Simulation summary

r2SCAN on HSE06 geometries run on alpha-quartz silica [P3221], nearest-neighbor C(O)–Cu(i) pair, charge 0, spin 1/2, about C1 symmetry, nucleus: Cu with 1 C at 1.82 Å and 1 O at 1.94 Å, part of the defect, 1.82 Å from the atom with the most spin (remark: transition-metal guests' couplings missed their lab check; much of the isotropic part may be the PAW potential's error; the orbital term is left out, and may be large) finished: isotropic ⁶³Cu hyperfine coupling a = -163 MHz